Computed values

Compound & Space group & Case & Functional & Remark & Result \\
\hline
AlN & P6_3mc & (0001) I1 intrinsic stacking fault, with 10×10²⁰ free electrons per cm³ & HSE06 on r²SCAN geometries & not checked against measurements; the cell has little or no gap & fault energy -13.8 mJ/m² \\
InGaZnO4 (amorphous, low density, 5.53 g/cm³) & - & Zn atom (bonded to 4 O; 2.48 Å from the defect) at interstitial H (charge -1; as a hydroxyl; nearest metals Ga at 2.4 Å, Zn at 2.5 Å, Zn at 2.5 Å, Zn at 2.9 Å and Ga at 3.1 Å) & LAK on r²SCAN geometries & such values missed their lab check; a learned potential made the glass; it may ionize in a larger cell; metals trap two of the electrons, and in HSE06 such forms are almost never as stable as charge +1; includes a lasting rearrangement of the glass & quadrupole coupling C_Q of ⁶⁷Zn -23.5 MHz \\